Calculated properties

At the DFT (r2SCAN) level, the (111) surface plane of AlTi in P4/mmm (L10 structure, 16.2 Å slab, relaxed in the 1×1 cell, cut between atomic planes 2.31 Å apart, with Ti and Al outermost on both sides, for the Al atom 2.38 Å below the outermost atom) (remark: r2SCAN probably overstates the clean faces' magnetism) shows an atomic displacement along the outward surface normal from the bulk-truncated position of 0.01 Å, an in-plane displacement from the bulk position of 0.01 Å, a q_Bader of -0.72 e, a shortest aluminum-titanium distance of 2.796 Å and an atomic moment μat of 0.01 Bohr magnetons. At the DFT-PBEsol level, the ledge along [0001] on the (10-10)-oriented surface of Ru in P63/mmc (average over 11-fold coordinated Ru atoms (cutoff 3.15 Å) on the unreconstructed (6-1-50) vicinal surface, monolayer-high steps, 14.8 Å wide terraces with closely spaced top two planes, PBEsol minimum-energy edge termination with 7-fold coordinated Ru as its least coordinated atom) shows an outward displacement from the bulk position normal to the vicinal surface of 0.00 Å, an average change from bulk in the lengths of bonds to neighboring atoms of -0.7 % and an occupied d-band center relative to the Fermi level of -3.25 eV. At the DFT (r2SCAN) level, the (211) surface plane of Mo in Im-3m (Mo atom 2.37 Å beneath the top atom of a relaxed 1×1 slab, 15.4 Å thick, cleaved across a 1.29 Å interlayer gap) shows an atomic displacement along the outward surface normal from the bulk-truncated position of 0.02 Å, an in-plane displacement from the bulk position of 0.04 Å, a q_Bader of 0.10 e and a d_min(Mo-Mo) of 2.506 Å. According to DFT-PBEsol, the ledge along [3-31] on the (110)-oriented surface of WSi2 (C11b structure, unreconstructed, one layer high, from the vicinal (2 1 -3) surface with terraces 3.4 Å wide, for the W atom with 9 neighbours within 3.13 Å) has an outward displacement from the bulk position normal to the vicinal surface of -0.04 Å, an average change from bulk in the lengths of bonds to neighboring atoms of -0.3 % and an occupied d-band center relative to the Fermi level of -2.70 eV. At the DFT-PBEsol level, the step along [011] on the Al-terminated (100) surface of AlRu in Pm-3m (unreconstructed, one layer high, from the vicinal (2 -1 1) surface with terraces 4.2 Å wide, second lowest-energy edge termination in PBEsol at midway chemical potentials, whose least coordinated atom is Al with 4 neighbours, with 1 more Al atom per period than the crystal and its terraces would have, for the Ru atom with 13 neighbours within 3.09 Å) shows an outward displacement from the bulk position normal to the vicinal surface of 0.02 Å, an average change from bulk in the lengths of bonds to neighboring atoms of -0.4 % and an occupied d-band center relative to the Fermi level of -2.27 eV. At the DFT-PBEsol level, the A-type step on the (111) surface of NiSi2 (fluorite structure, unreconstructed, terrace ending in a whole Si-Ni-Si layer, one layer high, from the vicinal (113) surface with terraces 5.5 Å wide, third lowest-energy edge termination in PBEsol at midway chemical potentials, whose least coordinated atom is Ni with 4 neighbours, with 1 fewer Si atom per period than the crystal and its terraces would have, mean over the Si atoms with 9 neighbours within 2.80 Å) shows an outward displacement from the bulk position normal to the vicinal surface of -0.03 Å and an average change from bulk in the lengths of bonds to neighboring atoms of -0.6 %. At the DFT (r2SCAN) level, the (111) surface of PtAl2 in Fm-3m (fluorite-type structure, 17.0 Å slab, relaxed in the 1×1 cell, cut between atomic planes 1.70 Å apart, with Al outermost on both sides, for the outermost Al atom) shows an atomic displacement along the outward surface normal from the bulk-truncated position of -0.27 Å, an in-plane displacement from the bulk position of 0.00 Å, a q_Bader of 1.70 e and a shortest aluminum-platinum distance of 2.486 Å. According to DFT (r2SCAN), the (110) surface of GaSb in F-43m (19.5 Å slab, relaxed in the 1×1 cell, cut between atomic planes 2.17 Å apart, with Ga and Sb outermost on both sides, for the Sb atom 2.46 Å below the outermost atom) has an atomic displacement along the outward surface normal from the bulk-truncated position of -0.03 Å, an in-plane displacement from the bulk position of 0.02 Å, a q_Bader of -0.37 e and a shortest antimony-gallium distance of 2.621 Å. According to DFT-PBEsol, the A-type step on the (111) surface of CoSi2 (CaF2 structure, unreconstructed (112) vicinal slab, single-height steps separated by 8.7 Å terraces ending in an intact Si-Co-Si sandwich, energetically preferred edge in PBEsol midway between the Si-rich and Co-rich limits, 1 additional Si per step period over bulk and terraces, most undercoordinated atom Si with 5 neighbors, for the silicon atom having 5 neighbors in a 2.76 Å radius) has an outward displacement from the bulk position normal to the vicinal surface of -0.18 Å and an average change from bulk in the lengths of bonds to neighboring atoms of -3.4 %. According to DFT-PBEsol, the ledge along [010] on the (100)-oriented surface of Cu in Fm-3m (Cu atom coordinated by 6 atoms within 3.03 Å, non-reconstructed (701) vicinal with single-height steps separating terraces of width 12.5 Å) has an outward displacement from the bulk position normal to the vicinal surface of -0.13 Å, an average change from bulk in the lengths of bonds to neighboring atoms of -2.6 % and an occupied d-band center relative to the Fermi level of -2.30 eV. At the DFT (r2SCAN) level, the (10-10) surface plane of AlN in P63mc (Al atom 0.26 Å beneath the top atom of a 18.8 Å wurtzite slab, relaxed with 1×1 periodicity, cleaved between layers separated by 1.79 Å, Al and N exposed on each face) shows an atomic displacement along the outward surface normal from the bulk-truncated position of -0.31 Å, an in-plane displacement from the bulk position of 0.87 Å, a q_Bader of 2.36 e and a shortest aluminum-nitrogen distance of 1.748 Å. At the DFT (r2SCAN) level, the (311) surface plane of Ir in Fm-3m (Ir atom 2.17 Å beneath the top atom of a relaxed 1×1 slab, 16.2 Å thick, cleaved across a 1.16 Å interlayer gap) shows an atomic displacement along the outward surface normal from the bulk-truncated position of -0.04 Å, an in-plane displacement from the bulk position of 0.03 Å, a q_Bader of 0.03 e and a d_min(Ir-Ir) of 2.606 Å. According to DFT-PBEsol, the step along [1-10] on the (110) surface of NiAl in Pm-3m (unreconstructed, one layer high, from the vicinal (4 4 -1) surface with terraces 11.4 Å wide, lowest-energy edge termination in PBEsol at midway chemical potentials, whose least coordinated atom is Al with 7 neighbours, with 0.5 more Al atoms per period than the crystal and its terraces would have, mean over the Ni atoms with 10 neighbours within 2.98 Å) has an outward displacement from the bulk position normal to the vicinal surface of -0.11 Å, an average change from bulk in the lengths of bonds to neighboring atoms of -1.5 % and an occupied d-band center relative to the Fermi level of -1.98 eV. At the DFT-PBEsol level, the [11-2]-oriented open step edge on the (111) face of Rh in Fm-3m (Rh atom coordinated by 11 atoms within 3.20 Å, non-reconstructed (132) vicinal with single-height steps separating terraces of width 5.3 Å) shows an outward displacement from the bulk position normal to the vicinal surface of 0.03 Å, an average change from bulk in the lengths of bonds to neighboring atoms of -0.3 % and an occupied d-band center relative to the Fermi level of -2.96 eV. At the DFT-PBEsol level, the ledge along [1-10] on the (110)-oriented surface of MoSi2 (C11b structure, unreconstructed, one layer high, from the vicinal (1 1 -1) surface with terraces 7.8 Å wide, third lowest-energy edge termination in PBEsol at midway chemical potentials, whose least coordinated atom is Mo with 5 neighbours, with 1 fewer Si atom per period than the crystal and its terraces would have, for the Mo atom with 9 neighbours within 3.13 Å) shows an outward displacement from the bulk position normal to the vicinal surface of -0.06 Å, an average change from bulk in the lengths of bonds to neighboring atoms of -0.6 % and an occupied d-band center relative to the Fermi level of -2.53 eV. At the DFT-PBEsol level, the [11-2]-oriented open step edge on the (111) face of ScAl3 (L12 structure, unreconstructed, one layer high, from the vicinal (243) surface with terraces 8.6 Å wide, second lowest-energy edge termination in PBEsol at midway chemical potentials, whose least coordinated atom is Al with 6 neighbours, with 0.33 fewer Sc atoms per period than the crystal and its terraces would have, mean over the Al atoms with 11 neighbours within 3.46 Å) shows an outward displacement from the bulk position normal to the vicinal surface of 0.10 Å and an average change from bulk in the lengths of bonds to neighboring atoms of 0.1 %. According to DFT-PBEsol, the step along [001] on the (110) surface of W in Im-3m (unreconstructed, one layer high, from the vicinal (320) surface with terraces 11.2 Å wide, for the W atom with 13 neighbours within 3.28 Å) has an outward displacement from the bulk position normal to the vicinal surface of 0.01 Å, an average change from bulk in the lengths of bonds to neighboring atoms of -0.7 % and an occupied d-band center relative to the Fermi level of -3.08 eV. According to DFT (r2SCAN), the (110) surface plane of Pt in Fm-3m (Pt atom 1.16 Å beneath the top atom of a relaxed 1×1 slab, 15.3 Å thick, cleaved across a 1.39 Å interlayer gap) (remark: a lower, probably false magnetic state was set aside) has an atomic displacement along the outward surface normal from the bulk-truncated position of 0.09 Å, an in-plane displacement from the bulk position of 0.00 Å, a q_Bader of 0.01 e and a d_min(Pt-Pt) of 2.676 Å. According to DFT (r2SCAN), the (211) surface of TiN in Fm-3m (15.5 Å slab, relaxed in the 1×1 cell, cut between atomic planes 0.86 Å apart, with Ti and N outermost on both sides, for the outermost N atom) (remark: r2SCAN probably overstates the clean faces' magnetism) has an atomic displacement along the outward surface normal from the bulk-truncated position of -0.18 Å, an in-plane displacement from the bulk position of 0.09 Å, a q_Bader of -1.41 e, a shortest nitrogen-titanium distance of 1.89 Å and an atomic moment μat of 0.01 Bohr magnetons. At the DFT (r2SCAN) level, the (01-12) surface of Be in P63/mmc (15.8 Å slab, relaxed in the 1×1 cell, cut between atomic planes 0.44 Å apart, for the Be atom 2.48 Å below the outermost atom) shows an atomic displacement along the outward surface normal from the bulk-truncated position of 0.09 Å, an in-plane displacement from the bulk position of 0.01 Å and a d_min(Be-Be) of 2.222 Å. According to DFT (r2SCAN), the (311) surface plane of Si in Fd-3m (Si atom 2.49 Å beneath the top atom of a relaxed 1×1 slab, 18.0 Å thick, cleaved across a 0.41 Å interlayer gap) has an atomic displacement along the outward surface normal from the bulk-truncated position of 0.01 Å, an in-plane displacement from the bulk position of 0.00 Å, a q_Bader of -0.01 e and a d_min(Si-Si) of 2.366 Å.